Computed values

aluminium nitride, Ca-on-Al substitution paired with a Ti-on-Al substitution (Ca<sub>Al</sub>–Ti<sub>Al</sub>), charge +1, spin 1/2, about C1 symmetry, nucleus: N with 4 Al at 1.85 to 1.90 Å, 2.77 Å from the atom with the most spin by hybrid DFT (HSE06) → isotropic ¹⁴N hyperfine coupling a 4.23 MHz, axial ¹⁴N hyperfine coupling b (A∥ = a + 2b) 3.68 MHz, quadrupole coupling eQVzz/h of ¹⁴N -0.09 MHz, net spin on the atom (in its Voronoi cell) 0.064 electrons, net s spin on the atom (in its PAW sphere) 0.002 electrons, net p spin on the atom (in its PAW sphere) 0.048 electrons
gallium mononitride, Ir-on-Ga substitution (Ir<sub>Ga</sub>), charge +1, spin 1/2, about Cs symmetry, nucleus: N with 3 Ga at 1.94 to 1.99 Å and 1 Ir at 1.99 Å, 1.99 Å from the atom with the most spin, mean of 2 alike by r2SCAN on HSE06 geometries (remark: in a test radical the isotropic part was over 25% off the all-electron value) → isotropic ¹⁴N hyperfine coupling a 19.9 MHz, axial ¹⁴N hyperfine coupling b (A∥ = a + 2b) 6.85 MHz